Calculated properties

CoTa2S6 in C2/m / r2SCAN+rVV10 / electron effective mass m* (in-plane): 1.1 m0 / density-of-states mass of conduction electrons: 2.6 m0 / CB effective density of states at 300 K: 1e+20 cm⁻³ / energy offset of the next same-spin conduction band: 0.25 eV / hole mass: 0.57 m0 / in-plane hole effective mass: 0.38 m0
manganese telluride (MnTe) in P2$_1$/m / r2SCAN+rVV10 / electron effective mass m* (in-plane): 1.7 m0 / density-of-states mass of conduction electrons: 2.1 m0 / CB effective density of states at 300 K: 7.6e+19 cm⁻³ / energy offset of the next same-spin conduction band: 0.30 eV / hole mass: 0.63 m0 / in-plane hole effective mass: 0.44 m0 [measured: MnTe (hexagonal, P63/mmc): hole mass 0.35 m_e (single crystal, 2.5e+17 carriers per cm³, 100 K, p-type, from thermopower and resistivity)]
CoTaS4 in Pmn21 / r2SCAN+rVV10 / electron effective mass m* (in-plane): 0.83 m0 / density-of-states mass of conduction electrons: 1.6 m0 / CB effective density of states at 300 K: 5e+19 cm⁻³ / energy separation to the next conduction band: 0.00 eV / hole mass: 1.5 m0 / in-plane hole effective mass: 1.2 m0
α-Tl$_2$TeO$_3$ in Pban / r2SCAN+rVV10 / electron effective mass m* (in-plane): 0.76 m0 / density-of-states mass of conduction electrons: 0.68 m0 / CB effective density of states at 300 K: 1.4e+19 cm⁻³ / energy separation to the next conduction band: 0.07 eV / hole mass: 1.5 m0 / in-plane hole effective mass: 1.5 m0
calcium zinc chloride (CaZn$_2$Cl$_6$) in C2/m / r2SCAN+rVV10 / electron effective mass m* (in-plane): 0.49 m0 / density-of-states mass of conduction electrons: 0.54 m0 / CB effective density of states at 300 K: 9.9e+18 cm⁻³ / energy separation to the next conduction band: 0.62 eV / hole mass: 2.7 m0 / in-plane hole effective mass: 1.9 m0
CdSn2Cl6 in C2/m / r2SCAN+rVV10 / electron effective mass m* (in-plane): 0.63 m0 / density-of-states mass of conduction electrons: 0.70 m0 / CB effective density of states at 300 K: 1.5e+19 cm⁻³ / energy separation to the next conduction band: 0.79 eV / hole mass: 2.5 m0 / in-plane hole effective mass: 2.7 m0
calcium protactinium bromide (CaPaBr$_6$) in C2/m / r2SCAN+rVV10 / electron effective mass m* (in-plane): 4.3 m0 / density-of-states mass of conduction electrons: 6.7 m0 / CB effective density of states at 300 K: 4.4e+20 cm⁻³ / energy offset of the next same-spin conduction band: 0.02 eV / energy of the opposite-spin conduction band minimum above the CBM: 0.48 eV / DOS effective mass m*$_{DOS}$ (holes): 22 m0
ZrSeS in Pmn21 / r2SCAN+rVV10 / electron effective mass m* (in-plane): 0.65 m0 / density-of-states mass of conduction electrons: 3.0 m0 / CB effective density of states at 300 K: 1.3e+20 cm⁻³ / energy separation to the next conduction band: 0.00 eV / hole mass: 0.64 m0 / in-plane hole effective mass: 0.79 m0
Mg$_2$P$_2$Se$_6$ in C2/m / r2SCAN+rVV10 / electron effective mass m* (in-plane): 0.45 m0 / density-of-states mass of conduction electrons: 1.7 m0 / CB effective density of states at 300 K: 5.7e+19 cm⁻³ / energy separation to the next conduction band: 0.03 eV / hole mass: 0.87 m0 / in-plane hole effective mass: 0.62 m0
mercury indium zirconium chloride (Hg$_2$In$_2$ZrCl$_6$) in C2/m / r2SCAN+rVV10 / electron effective mass m* (in-plane): 0.28 m0 / density-of-states mass of conduction electrons: 0.76 m0 / CB effective density of states at 300 K: 1.7e+19 cm⁻³ / energy separation to the next conduction band: 0.46 eV / hole mass: 0.44 m0 / in-plane hole effective mass: 0.31 m0
scandium indium selenide (ScInSe$_3$) in Cmc2$_1$ / r2SCAN+rVV10 / electron effective mass m* (in-plane): 0.33 m0 / density-of-states mass of conduction electrons: 2.2 m0 / CB effective density of states at 300 K: 8.3e+19 cm⁻³ / energy separation to the next conduction band: 0.00 eV / hole mass: 0.63 m0 / in-plane hole effective mass: 1.9 m0
FeHfCl6 in C2/c / r2SCAN+U+rVV10 / electron effective mass m* (in-plane): 5.1 m0 / density-of-states mass of conduction electrons: 9.7 m0 / CB effective density of states at 300 K: 7.6e+20 cm⁻³ / energy offset of the next same-spin conduction band: 0.05 eV / hole mass: 19 m0 / in-plane hole effective mass: 13 m0
strontium tin iodide (SrSn$_2$I$_6$) in C2/m / r2SCAN+rVV10 / electron effective mass m* (in-plane): 0.43 m0 / density-of-states mass of conduction electrons: 1.4 m0 / CB effective density of states at 300 K: 4.2e+19 cm⁻³ / energy separation to the next conduction band: 0.18 eV / hole mass: 1.6 m0 / in-plane hole effective mass: 1.8 m0
CeCl2F2 in Cmmm / r2SCAN+rVV10 / electron effective mass m* (in-plane): 9.2 m0 / density-of-states mass of conduction electrons: 35 m0 / CB effective density of states at 300 K: 5.3e+21 cm⁻³ / energy separation to the next conduction band: 0.00 eV / hole mass: 1.8 m0 / in-plane hole effective mass: 1.4 m0
NbBr3 in P-1 / r2SCAN+rVV10 / electron effective mass m* (in-plane): 3.8 m0 / density-of-states mass of conduction electrons: 6.7 m0 / CB effective density of states at 300 K: 4.3e+20 cm⁻³ / energy separation to the next conduction band: 0.23 eV / hole mass: 1.7 m0 / in-plane hole effective mass: 1.2 m0
AuSBr in P2$_1$/c / r2SCAN+rVV10 / electron effective mass m* (in-plane): 1.1 m0 / density-of-states mass of conduction electrons: 3.8 m0 / CB effective density of states at 300 K: 1.9e+20 cm⁻³ / energy separation to the next conduction band: 0.00 eV / hole mass: 1.6 m0 / in-plane hole effective mass: 1.5 m0